compound, symmetry, case, method, result
FeB-type YNi, -, "[010], [001] shear strain component = +1.12%", DFT (PBE), mean NN distance 2.698 Å; shortest Y nearest-neighbour distance 2.885 Å; distance from Y to its farthest first-shell neighbor 2.983 Å
InBiSb4Se6Te3, -, "ultrathin sheet, both in-plane lattice constants changed by +4.8%", DFT (PBEsol), mean NN distance 2.791 Å; thickness excluding van der Waals radii 6.938 Å; shortest In nearest-neighbour distance 2.657 Å; distance from In to its farthest first-shell neighbor 2.704 Å
vanadium(II) chloride (VCl2), C2/m, "under biaxial strain of -3% in the (001) plane, other dimensions fixed", PBE+D3(BJ), mean NN distance 2.425 Å; shortest V nearest-neighbour distance 2.425 Å; distance from V to its farthest first-shell neighbor 2.433 Å
Cd6ZnSTe6, Cm, "under biaxial strain of +1% in the (100) plane, other dimensions fixed", DFT (PBEsol), mean NN distance 2.697 Å; shortest Cd nearest-neighbour distance 2.548 Å; distance from Cd to its farthest first-shell neighbor 2.838 Å